Computed values

We ran DFT-HSE06 on a vacancy of As next to interstitial H in zinc-blende GaAs (F-43m) (charge -1, spin 1/2, about C1 symmetry, nucleus: As with 4 Ga at 2.44 to 2.48 Å, 2.48 Å from the atom with the most spin) (remark: this charge is never the stable one; the isotropic part lacks core polarization; in a test radical the isotropic part was over 25% off the all-electron value) and found that its principal ⁷⁵As hyperfine value (smallest in size) is 112 MHz, its principal ⁷⁵As hyperfine value (middle in size) is 116 MHz and its principal ⁷⁵As hyperfine value (largest in size) is 164 MHz.